Computed values

NaHgAs in Pnma
functional: r2SCAN+rVV10
heat of formation: -0.33 eV atom⁻¹

triclinic SbTe₃ in No. 1
functional: r2SCAN+rVV10
heat of formation: -0.06 eV atom⁻¹

orthorhombic CoPdZrO₆ in No. 29
functional: r2SCAN+U
heat of formation: -1.71 eV atom⁻¹

triclinic AgSiF₆ in No. 2
functional: r²SCAN
heat of formation: -2.61 eV atom⁻¹